DFT results

- a-HfO<sub>2</sub> (6.7 OH/nm²), reaction [C3H4F3S]* + HfCl4 → Cl* + [C3H4F3S]HfCl3 at a full inhibitor layer of CF3C2H4SH (bound by CF3C2H4SH + OH* → C3H4SF3* + H2O; 3.3 per nm²), simulation cell cross-section 1.19 nm²: rev-vdW-DF2//r2SCAN+rVV10 (remark: not checked against measurements; in the adsorbed product the ligand only bridges to the surface; one patch of a glass that a learned potential made) reaction energy (from the separated reactants to the adsorbed products) -0.86 eV
- TiN(111), with a full layer of O in the places of the next N, and H on one O in three, carrying the product of O-H* + CoCp(CO)2 → O-Co(CO)2* + CpH, reaction Co(CO)2* + H2 → Co(CO)(H2)* + CO, simulation cell cross-section 0.93 nm²: optB88-vdW//r2SCAN+rVV10 (remark: not checked against measurements; the precursor's own reaction is doubtful) transition-state energy (relative to the separated reactants) 0.85 eV, reaction energy (from the separated reactants to the adsorbed products) 0.82 eV, reaction energy (from the separated reactants to the separated products) 1.16 eV, desorption energy of the gaseous product 0.34 eV
- (0001) surface of ruthenium with all fcc hollow sites occupied by hydrogen atoms, reaction MoF6 → MoF5* + F*, 1.01 nm² supercell, gas pressure 10 Pa: transition-state theory on r2SCAN+rVV10 (remark: this method missed its lab check on sticking probabilities; a structure isn't fully relaxed; another reaction may be faster; the saddle may be that of another motion) Arrhenius activation energy of the reaction from the adsorbed state (250 °C) 1.42 eV, log10 of the prefactor of the reaction from the adsorbed state in s⁻¹ (250 °C) 13.2, log10 of the rate constant of the reaction from the adsorbed state in s⁻¹ (250 °C) -0.5, log10 of the forward rate per site in s⁻¹, ignoring the reverse reaction (250 °C) -6.5
- bare W(110), MoCl5 adsorbed on a full inhibitor layer of acetone (bound by acetone → C3H5O* + ½ H2; 4.7 per nm²), 1.48 nm² cell: r2SCAN+rVV10 (remark: not checked against measurements; the adsorbed precursor is ionized, so this holds only at about one per cell) molecular adsorption energy (negative if bound) -1.95 eV